Calculated properties

With PET-MAD-S 1.6 (machine-learned potential), we obtain for Cs2Te3 (Immm) a polycrystalline shear modulus in the Voigt-Reuss-Hill approximation of 8.65 GPa, a Hill Young's modulus EH of 21.98 GPa, a νH of 0.270, a longitudinal sound velocity vl (polycrystalline) of 2.366 km/s, a transverse acoustic velocity vT in polycrystalline form of 1.328 km/s and an elastic Debye temperature θD of 124.7 K.
Calculations on substitutional copper on the rhodium site (next to 3 Cr and 9 Rh) in Rh3Cr (P-6m2) (1 in 27) with HSE06 hybrid DFT yield a ΔE_sub of 0.98 eV.